r2SCAN+SOC gives vanadium at the Ge position in hexagonal Hf5Ge3 (P63/mcm) (site fraction 1/12) a density of states N(E) averaged over approximately EF ± 0.4 eV of 0.544 states/eV per atom.
DFT-LDA gives Np3Se4 (I-43d) a density of states N(E) averaged over approximately EF ± 0.4 eV of 2.705 states/eV per atom, a spin polarization near EF of 92.10 % and a maximum local spin moment of 3.754 Bohr magnetons.